Simulation summary

1. tetragonal CrNbN$_2$ in P4/mmm, tetragonal, FM: DFT (LDA) net magnetization 0.53 μ_B/atom
2. orthorhombic platinum silicide in Pnma, orthorhombic, [100] axis strained uniaxially by +0.5%: DFT-PBEsol maximum first-shell Si–neighbour separation r$_{max}$ 2.864 Å, strain averaged over the two transverse directions -0.155 %
3. Pb5S2Se3 in C2/m: LAK average volume per atom 30.3 Å³ per atom
4. orthorhombic ordered Cd$_{0.1}$Zn$_{0.9}$ in Amm2, orthorhombic, under an applied pressure of 2.5 GPa: DFT-PBEsol average DOS within approximately ±0.2 eV of the Fermi level 0.235 states/eV per atom
5. trigonal ordered In$_{0.75}$Al$_{0.25}$Sb in P3m1, trigonal: DFT-PBE compression modulus 40 GPa
6. rhombohedral ordered MgSn$_{0.5}$Ge$_{0.5}$O$_3$ in R3, rhombohedral: MACE-MPA-0 (machine-learned potential) elastic constant C$_{44}$ 69.01 GPa, Poisson's ratio (Voigt–Reuss–Hill average) 0.272, longitudinal sound speed in the polycrystalline material 7.092 km/s, polycrystalline transverse sound velocity 3.968 km/s, Θ$_D$ (elastic) 593.0 K
7. trigonal TiSi$_3$O$_8$ in P3m1, trigonal, +1.5% (10$\bar{1}$0) biaxial strain: DFT-r2SCAN calculated lowest direct band-gap energy E$_{dir}$ 4.647 eV
8. orthorhombic bismuth tantalate in Cmc2$_1$, orthorhombic, +1.5% strain along [100], no Poisson relaxation: DFT-PBE CBM effective mass 0.79 m0
9. GdH3O3 in P63/m: DFT-PBE enthalpy of formation -1.92 eV atom⁻¹
10. trigonal VTaHfC$_3$ in P3m1, trigonal: PET-OMat-S (machine-learned potential) (remark: without LO-TO splitting) top zone-centre optical mode 641 cm^-1
11. tetragonal ordered HgSe$_{0.25}$S$_{0.25}$Te$_{0.5}$ in P4/mmm, tetragonal: DFT-PBEsol average volume per atom 24.6 Å³ per atom
12. hexagonal ordered Ta$_{0.5}$Nb$_{0.5}$C in P$\bar{6}$, hexagonal: PET-OMat-S (machine-learned potential) G$_{VRH}$ 116.6 GPa, polycrystalline Young's modulus (Hill) 302.1 GPa, elastic constant C$_{11}$ 370.5 GPa, elastic constant C$_{12}$ 192.4 GPa, elastic constant C$_{13}$ 134.0 GPa, elastic constant C$_{33}$ 574.3 GPa
13. hexagonal AlB$_3$N$_4$ in P$\bar{6}$m2, hexagonal: GW (G₀W₀@PBEsol) calculated lowest direct band-gap energy E$_{dir}$ 5.259 eV
14. Heusler MnRu2Si in Fm-3m, +3% biaxial strain in the (001) plane, other dimensions held: PET-OMat-S (machine-learned potential) total energy per atom referenced to zero strain 33.90 meV atom⁻¹, mean in-plane normal stress in the tension-positive convention 13.31 GPa
15. RbLuSe2 in R-3m, +4.5% shear strain between [11-20] and [1-100]: SevenNet-0 (machine-learned potential) softest optical mode frequency at q = 0 (negative if unstable) 56.15 cm^-1
16. tetragonal InGa$_2$P$_3$ in I$\bar{4}$m2, tetragonal, +2.25% [100]/[001] shear strain: GFN1-xTB (tight binding) total energy per atom referenced to zero strain 1.669 meV atom⁻¹, shear stress 1.021 GPa
17. wurtzite cadmium sulfide, [0001] axis strained uniaxially by +2.4%: PET-OMAD-S (machine-learned potential) total energy per atom referenced to zero strain 2.970 meV atom⁻¹, uniaxial stress σ (positive in tension) 1.627 GPa
18. Pb2ZrTiO6 in Imm2: B3LYP calculated lowest direct band-gap energy E$_{dir}$ 4.555 eV
19. CuHg4As3 in P-6m2: DFT-PBEsol calculated electronic band gap 0.00 eV
20. orthorhombic K$_2$CoVF$_8$ in Cmme, orthorhombic: DFT-r2SCAN net magnetization 0.36 μ_B/atom
21. monoclinic ordered Hf$_{0.5}$Ti$_{0.5}$O$_2$ in C2/m, monoclinic, +0.8% (001) biaxial strain: DFT-PBEsol CBM effective mass 0.81 m0
22. NaAg7O4 in R-3m: DFT-r2SCAN average volume per atom 18.0 Å³ per atom
23. rhombohedral ordered Na$_{0.5}$K$_{0.5}$Ta$_{0.5}$Nb$_{0.5}$O$_3$ in R3, rhombohedral: DFT (LDA) compression modulus 139 GPa
24. cubic perovskite strontium hafnate: DFT-PBEsol orientationally averaged electronic relative permittivity ε$_r$,∞ 4.431, static refractive index n(0) averaged over directions 2.105, Δn (n$_e$ − n$_o$) 0.000